DFT results

Sr4ZnIn3 (space group P4/mmm), (110) surface plane, 5.6 Å film by MACE-MPA-0 (machine-learned potential) → specific surface energy 0.4 J/m^2
Ag2CuPS4 (space group I-4), (100) surface plane, 11.1 Å film by r2SCAN → specific surface energy 0.4 J/m^2
Y2NBi (space group P4/nmm), (100) surface, 6.8 Å film by r2SCAN+rVV10 → specific surface energy 1.3 J/m^2
TiRuRhIn (space group F-43m), (110) surface, 6.6 Å film by r2SCAN → specific surface energy 2.0 J/m^2
Ca2BiAs (space group P4/mmm), (110) surface plane, 10.0 Å film by r2SCAN → specific surface energy 0.6 J/m^2
LaYGeSe (space group R3m), (11-20) surface plane, 6.3 Å film by PET-MAD-S 1.6 (machine-learned potential) → specific surface energy 1.3 J/m^2
Co3Sn4 (space group R-3m), (0001) surface plane, 8.8 Å film by HSE06 (remark: doubtful: it includes the strain energy of another functional's geometry) → specific surface energy 0.8 J/m^2
RhCo2Ni2Al5 (space group P4/mmm), (110) surface plane, 4.0 Å film by HSE06 (remark: doubtful: it includes the strain energy of another functional's geometry) → specific surface energy 1.8 J/m^2
Cs2Sb (space group Pnma), (010) surface plane, 9.5 Å film by HSE06 (remark: doubtful: it includes the strain energy of another functional's geometry) → specific surface energy 0.2 J/m^2
YScAg4 (space group Cmmm), (100) surface plane, 7.6 Å film by MACE-MPA-0 (machine-learned potential) → specific surface energy 0.9 J/m^2
Ba2In3Bi2 (space group C2/m), (100) surface plane, 11.5 Å film by optB88-vdW (remark: doubtful: it includes the strain energy of another functional's geometry) → specific surface energy 0.4 J/m^2
MgSc3Ni2 (space group P4/mmm), (101) surface, 9.1 Å film by HSE06 (remark: doubtful: it includes the strain energy of another functional's geometry) → specific surface energy 1.6 J/m^2